crystal  space group  system  method  remark  barrier to splitting adsorbed H2O in r2SCAN [eV]  energy of H2O's fragments side by side in r2SCAN [eV]  transition-state energy for splitting H2O in r2SCAN [eV]
Hf2Fe3Ir  P63/mmc  (10-10) surface  DFT-r2SCAN  on (10−10), O next to Hf, H to Fe and Hf  0.19  -2.59  -0.849